interstitial Cl atom beneath the Mo3Si(110) surface with Si termination, 1.5 chlorine atoms per nm², in the most stable of the sites lying 2.15 to 4.3 Å under the surface by rev-vdW-DF2 (remark: this method missed its lab check on pure metals) => ΔE_abs = E(host + Cl) + ½ E(H2, gas) − E(host) − E(HCl, gas) 7.13 eV, energy referenced to chlorine adsorbed on the surface 8.17 eV
C (space group Fd-3m), B on C's site next to Mg on C's site, charge +1, spin 1, about C3v symmetry, nucleus: B with 3 C at 1.53 Å and 1 Mg at 1.87 Å, part of the defect, 3.26 Å from the atom with the most spin by HSE06 (remark: in a test radical the isotropic part was over 25% off the all-electron value) => ¹¹B isotropic HFCC -6.04 MHz, A_dip(¹¹B) (A∥ = A_iso + 2A_dip) 0.19 MHz
adsorbate-free Co (0001) facet, surface Co atom (bonded to 9 Co, and to Cl of the adsorbate; level with the adsorbate-free surface's top heavy atom; one of 6 alike) beside reacted SOCl2 (split into S (on Co), O (on Co) and 2 × Cl (on Co)), surface coverage 1.19 nm⁻² by RPBE ΔSCF on r²SCAN+rVV10 geometries (remark: other products may be lower; about the mean of a spin-split line) => Co 2p3/2 BE shift from the substrate signal -0.18 eV
Sn in place of one Mo atom 2.3 Å below the Mo/Si-terminated tetragonal MoSi2(110) surface by RPBE on rescaled rev-vdW-DF2 geometries (remark: the same calculation in rev-vdW-DF2 missed its lab check on pure metals) => substitution energy referenced to solid α-Sn and solid Mo 4.63 eV, energy of segregation from the corresponding site 4.6 Å deep to this site (negative if favorable) -1.00 eV
m-zirconium(IV) oxide, defect pair of zirconium-site silicon and oxygen-site chlorine, defect charge -1, O site with CN = 3, C1 point symmetry by RPBE at r²SCAN's lattice => average Si–O bond length over 2 bonds to the defect Si 1.709 Å
beta-trisilicon tetranitride, silicon-site niobium, charge 0, spin 1/2, about Cs symmetry, nucleus: Si with 4 N at 1.73 to 1.75 Å, 4.58 Å from the atom with the most spin by HSE06 (remark: the isotropic part lacks core polarization) => ²⁹Si isotropic hyperfine coupling constant -9.92 MHz, axial spin-dipolar term b of the ²⁹Si A-tensor (A∥ = a_iso + 2b) -0.77 MHz
Cl loss from WO2Cl2* to give WO2Cl* and Cl* on the Si-terminated (112) facet of tetragonal-phase WSi2 already carrying 18.5 W adatoms per nm², supercell area of 1.24 nm² by r²SCAN+rVV10//rev-vdW-DF2 (remark: the same calculation in rev-vdW-DF2 missed its lab check on clean surfaces' barriers; the surface itself rearranges; an adsorbed state may be short-lived; it may split as it lands; the layer is metastable) => energy barrier for the surface reaction from the adsorbed initial state 0.46 eV
cobalt disilicide (CoSi2) (space group Fm-3m), argon hopping between interstitial positions, in its equilibrium configuration Ar kicks out a host Co atom and occupies its site by r²SCAN (remark: not checked against measurements; the small cell strains the saddle, raising its energy; an unconverged hop may be higher; a lower path may have been missed) => migration barrier for 3D diffusion without ZPE correction 3.08 eV, Em (3D diffusion, with ZPE) 3.07 eV